Computed values

When TS(CuI + H2O → CuH(OH)I, gas-phase oxidative addition) (triplet path) is calculated with ωB97X-D3(BJ), the r(O–H) for the bond being broken is 1.39 Å, the Mayer bond order of the breaking O–H bond is 0.32, the bond-forming Cu···O distance is 1.92 Å, the Mayer's bond order for the nascent copper-oxygen bond is 0.59, the bond-forming Cu···H distance is 1.76 Å and the Mayer's bond order for the nascent copper-hydrogen bond is 0.57.